| formula | space group | system | functional | remark | Cd 3d BE shift vs. pristine crystal [eV] | initial-state contribution to the Cd 3d core-level shift relative to the perfect crystal [eV] | screening contribution to the Cd 3d binding-energy shift with respect to the pristine crystal [eV] |
|---|---|---|---|---|---|---|---|
| zinc-blende CdTe | F-43m | Na on Cd's site next to a vacancy of Te, charge +1, atom: Cd with 3 Te at 2.76 Å, 3.6 Å from the defect | r2SCAN ΔSCF | such values missed their lab check, which had only other elements | 0.77 | 0.70 | 0.07 |